Calculated properties

Compound & Space group & System & Functional & Remark & Result \\
\hline
Au1 Li1 Sn1 & P6_3/mmc & r2SCAN-optimized geometry & HSE06 + Boltzmann transport with a constant relaxation time & the same calculation in r2SCAN missed its lab check on Hall coefficients for a constant mean free path & low-field Hall coefficient R0 for H ∥ a at T = 295 K 1.65 ×10⁻¹⁰ m³/C; RH (ordinary, B → 0, B ∥ c, T = 295 K, negative if electron-like) 5.97 ×10⁻¹⁰ m³/C; direction-averaged initial slope dρ_H/dB of the ordinary Hall resistivity at 295 K (negative if electron-like) 3.09 ×10⁻¹⁰ m³/C \\
La2NiGa10 & I4/mmm & r2SCAN structure & r2SCAN + Boltzmann transport with a constant mean free path & this method missed its lab check; a component's sign depends on the scattering that is assumed; the bands' parts of the mean Hall coefficient nearly cancel, so unequal scattering could change even its sign; so anisotropic that a polycrystal's value can lie far from the mean & low-field Hall coefficient R0 for H ∥ a at T = 295 K 15.9 ×10⁻¹⁰ m³/C; RH (ordinary, B → 0, B ∥ c, T = 295 K, negative if electron-like) -0.473 ×10⁻¹⁰ m³/C; direction-averaged initial slope dρ_H/dB of the ordinary Hall resistivity at 295 K (negative if electron-like) 10.5 ×10⁻¹⁰ m³/C \\
O4 Pb1 Pt2 & P-1 & relaxed using the r2SCAN functional, a the shortest axis and c the longest & PBEsol + Boltzmann transport with a constant relaxation time & the same calculation in r2SCAN missed its lab check on Hall coefficients for a constant mean free path; so anisotropic that a polycrystal's value can lie far from the mean & direction-averaged initial slope dρ_H/dB of the ordinary Hall resistivity at 295 K (negative if electron-like) 0.181 ×10⁻¹⁰ m³/C \\
Li2PdGa & F-43m & r2SCAN structure & PBEsol + Boltzmann transport with a constant mean free path & the same calculation in r2SCAN missed its lab check; the mean Hall coefficient's sign depends on the scattering that is assumed & ordinary Hall effect (OHE) coefficient at 295 K (weak field, negative for electrons) -0.075 ×10⁻¹⁰ m³/C \\